First-principles data

homogeneous gas reaction in which SiHCl(CH$_3$)$_2$ and Al(CH$_3$)$_3$ swap ligands to yield SiH(CH$_3$)$_3$ and Al(CH$_3$)$_2$Cl / r2SCAN-D4//ωB97X-D3(BJ) (remark: not checked against measurements) / enthalpy of reaction at 298 K -67.5 kJ/mol
bare ZnO(10-10) in the wurtzite structure, ordered monolayer of the phosphonic acid C11H23O3P (R-PO(OH)2 → RPO3H* + H*, R = undec-10-enyl, H* on a surface anion), molecules packed at 2.98 per nm², 1 to a cell / optB88-vdW on rev-vdW-DF2 geometries (remark: this kind of calculation missed its lab check; such changes were mostly too negative) / ΔWF upon coating (vacuum-level offset, band bending not included) -0.45 eV
a 6-atom Pd cluster on monolayer 1T-PtSe2, unreacted with the surface / PBEsol (remark: the same calculation in r2SCAN+rVV10 missed its lab check; rests on an intact structure that is metastable against reacting with the surface) / energy of the heaped or upright form relative to the flat-lying form 0.18 eV
α-Al$_2$O$_3$ in R-3c, aluminum-site lithium (LiAl), charge -1, spin 1/2, about C1 symmetry, nucleus: Al with 6 O at 1.83 to 1.97 Å, 1.87 Å from the atom with the most spin / PBEsol on HSE06 geometries / quadrupole coupling constant C$_Q$(²⁷Al) -2.27 MHz / Voronoi spin population of the atom -0.004 electrons
ScAl in Pm-3m, vacancy-mediated migration of tantalum, Al-site substitutional–vacancy pair, vacancy also on the Al site / r2SCAN (remark: this method missed its lab check; the whole cell distorts, so it may depend on the cell's size; an upper bound) / E$_a$ for diffusion at constant c$_v$ 3.05 eV
bare (001) surface of monoclinic HfO$_2$, surface Hf atom (bonded to 6 O, and to Cl of the adsorbate; 1.0 Å below the adsorbate-free surface's top heavy atom) beside reacted TaCl5 (split into Cl4Ta (on Hf and O) and Cl (on Hf)), areal coverage of 0.95 per square nanometer / r2SCAN+rVV10 (remark: the surface is metastable, as it has a lower form; other products may be lower) / distance from Hf to its nearest bonded O neighbour 1.97 Å / d$_{max}$(Hf–O) 2.35 Å / bond length between surface Hf and adsorbate Cl 2.80 Å
amorphous SiO2 with 4.1 Si-CH3 per nm², one impact of a neutral 15 eV Ar atom, incident along the normal, aimed at a point 0.1 Å from the highest Si atom, on a line that passes 1.28 Å from H 1.7 Å above the top and 1.40 Å from C 0.8 Å above the top, slab at 0 K, depths below the host's highest atom, negative above it / r2SCAN molecular dynamics (remark: the total energy wasn't well conserved; one trajectory, not a mean; a learned potential made the glass) / total kinetic energy of the slab atoms after 196 fs 4.97 eV / total kinetic energy of the slab atoms after 519.7 fs 2.94 eV
planar-constrained hexagonal h-AlN with 8.33% of the cations replaced by Mg and 8.33% by Zr, lattice-matched in plane to wurtzite (0001), biaxially strained by -2%, one SQS supercell (Al$_{40}$Mg$_4$Zr$_4$N$_{48}$) / HSE06 on r2SCAN+rVV10 geometries (remark: this method missed its lab check) / computed bandgap (counting any defect levels) 2.8 eV
amorphous In-Ga oxide (In:Ga = 1:2), Ga atom (neighbours O at 1.84, 1.88 and 1.90 Å; H at 1.51 Å; nearest metal In at 2.85 Å; 1.51 Å from the defect) at an O vacancy holding one H (charge -1; as H on metal; the missing O was bonded to 1 In and 2 Ga; nearest metals Ga at 1.7 Å, Ga at 1.9 Å, In at 2.2 Å, In at 3.2 Å and Ga at 3.5 Å) / LAK ΔSCF on r2SCAN geometries (remark: not checked against measurements; a learned potential made the glass; the structure isn't a minimum in HSE06; metals trap two of the electrons, and in HSE06 such forms are almost never as stable as charge +1; without the cell's charged background, about 0.2 eV higher per unit of positive charge) / Ga 2p core-level binding energy shift relative to the Ga average in the defect-free film -0.42 eV
Mo in Im-3m, P on Mo's site at the ⟨100⟩ edge dislocation, Burgers vector ⟨100⟩, line along ⟨011⟩, glide plane (011), one defect per 8.9 Å of line / PBEsol (remark: the same calculation in r2SCAN missed its lab check in other metals) / defect–dislocation binding energy, positive for attraction 2.61 eV
Si(100)-(2×1), with one H on each dimer atom, gain peak (mostly the C-N stretch of N bonded to C and Mo) in the infrared difference spectrum (after less before, reacting groups only, field normal to the surface, 20 cm-1 line width) of the step Si-H* + Mo(NtBu)2(NMe2)2 → Si-Mo(NtBu)2(NMe2)* + HNMe2, 1.2 nm² cell / r2SCAN+rVV10 (remark: the product may have lower forms) / band position (harmonic approximation) 1251 cm⁻¹
amorphous In-Ga-Zn oxide (In:Ga:Zn = 1:3:6), Ga atom (bonded to 4 O at 1.81 to 1.94 Å), defect-free, quenched sample 6 / LAK on r2SCAN geometries (remark: such values missed their lab check; a learned potential made the glass) / ⁷¹Ga quadrupolar coupling constant C_Q 18.7 MHz
AlI$_3$* dissociation to AlI$_2$* and I* on the Al/Ni-terminated NiAl(110) surface at a preadsorbed PF$_3$ coverage of 3.2 nm⁻², lateral cell area: 0.94 nm² / RPBE//rev-vdW-DF2 (remark: it may split as it lands; the saddle has no imaginary mode on a rigid slab; the layer rearranges into a higher form than its reference, and a lower one may exist; an earlier saddle may be higher; the reactant is unbound in this method, so this means little) / intrinsic activation energy of the surface step, from the adsorbed reactant 0.11 eV
zinc blende ZnS, hydrogen–silver complex ($\mathrm{H_{i}}$–$\mathrm{Ag_{Zn}}$), most stable geometry for each charge state / HSE06 (remark: not checked against measurements) / relaxation volume (charge state +1, electron reservoir at the VBM) 17.8 Å³ / trace of the relaxation volume tensor for q = +1, E$_F$ at the CBM 28.0 Å³ / min. slope of formation energy vs. (001) biaxial tensile strain across orientational variants of the defect, q = +1, E$_F$ = VBM -98 meV/% / largest (most positive) strain derivative of the formation energy among defect orientations, (001) biaxial tension, charge state +1, Fermi level at the valence band maximum -54 meV/% / strain derivative of the defect formation energy for uniaxial stress along [110] (tensile strain positive), charge state +1, E$_F$ at the VBM, minimum over defect orientations -65 meV/% / max. dE_f/dε over orientations (uniaxial stress ∥ [110], tensile ε > 0, q = +1, E$_F$ = E$_{VBM}$) -8 meV/%
TiB$_2$ in P6/mmm, AlB$_2$ prototype, fully relaxed shear in the (10-10)[-12-10] slip system / r2SCAN / strain along the plane normal under 21% shear 2.2 % / strain along the plane normal under 24.5% shear 3.0 % / strain along the plane normal under 28% shear 4.0 % / strain along the plane normal under 29.8% shear 4.7 % / strain along the plane normal under 30.6% shear 5.1 % / strain along the plane normal under 31.5% shear 5.6 %
a-InZnO (In:Zn = 2:1), O atom (bonded to 2 In and 2 Zn; 3.93 Å from the defect) at an O vacancy holding one H (charge +1; as H on metal; the missing O was bonded to 3 In and 1 Zn; nearest metals In at 2.1 Å, Zn at 2.4 Å, In at 2.6 Å, In at 2.7 Å and In at 3.0 Å) / HSE06 on r2SCAN geometries (remark: such values missed their lab check; a learned potential made the glass; includes a lasting rearrangement of the glass) / C_Q (e²qQ/h) of ¹⁷O -4.25 MHz
perovskite polymorph of LaLuO$_3$, biaxially strained (110) film, ε = +2%, Pnma structure / r2SCAN+rVV10 (remark: not checked against measurements; 4f levels left out) / fraction of O character at the top of the valence band 0.88 / fraction of Lu character at the top of the valence band 0.07 / fraction of La character at the top of the valence band 0.05 / relative contribution of La orbitals to the CB edge 0.72 / relative contribution of Lu orbitals to the CB edge 0.25
lanthanum-doped zinc blende Zn$_{0.67}$Mg$_{0.33}$O, 12.5% of cation sites, with vacancy compensation on 6.25% of cation sites, zero pressure, one Zn$_{23}$Mg$_{16}$La$_6$O$_{48}$ SQS / r2SCAN (remark: not checked against measurements) / lattice constant a 4.633 Å
isolated Re adatom on the bare ZrN(100) surface, no chemical reaction with the support / r2SCAN+rVV10 (remark: this method missed its lab check) / adatom adsorption energy vs. free atom, sign chosen so that positive means bound 4.21 eV
reaction Ti(CH3CH(CH3)O)4(g) + 1/2 [AlI3]2(g) + 3/2 H2(g) → TiAl(s) + 2 CH3CH(CH3)OH(g) + 2 CH3C(CH3)O(g) + 3 HI(g) / ωB97M(2) with measured sublimation enthalpies and rev-vdW-DF2's formation energy of the solid (remark: the same calculation in ωB97M-V missed its lab check) / reaction enthalpy at 298 K 7.81 eV
Zr(NH$_2$)Cl$_3$ + NH$_3$ → Zr(NH$_2$)$_2$Cl$_2$ + HCl (gas-phase protonolysis) / transition-state theory with Eckart tunneling on ωB97M-V//ωB97X-D3(BJ) (remark: this method missed its lab check on rates; a lower saddle may exist) / log₁₀ reaction probability per collision (100 °C, high-pressure limit) -15.8 / log₁₀ reaction probability per collision (200 °C, high-pressure limit) -13.5 / log₁₀ reaction probability per collision (300 °C, high-pressure limit) -11.9 / log₁₀ reaction probability per collision (400 °C, high-pressure limit) -10.7
H$_2$O$_2$ on bare h-La$_2$O$_3$(0001), coverage 0.83 per nm², reacted: split into 2 × OH (on La), 1 O-O bond opened / ωB97M-V//r2SCAN+rVV10 (remark: other products may be lower) / reactive adsorption energy E$_{ads}$ vs. gas-phase adsorbate (more negative = stronger binding) -1.81 eV
GaAlAs$_2$ (P-4m2) doped with magnesium to 3.4×10²⁰ cm⁻³ (3.12% of the gallium sites), ordered alloy, neutral dopants in a periodic supercell, undoped r2SCAN lattice parameters, without SOC / r2SCAN (remark: the same calculation in HSE06 missed its lab check) / m*$_{opt}$ along c (rigid-band model of the undoped host at the same hole density) 0.465 m₀ / Drude optical mass transverse to c for the rigid valence bands of the undoped host with the same number of holes 0.469 m₀
Mo segregant at the coincidence interface between Ir(111) and β-Si$_3$N$_4$(0001), solute replacing the most open Ir atom, one per 1.60 nm², 25:3 surface-cell coincidence, 30° rotation, strain on Si$_3$N$_4$ 3.2% and 3.2% / r2SCAN (remark: not checked against measurements; an idealized interface, with no sites tried inside the Si3N4) / dopant or impurity segregation energy, bulk Ir substitutional site as zero (negative if trapped) 0.34 eV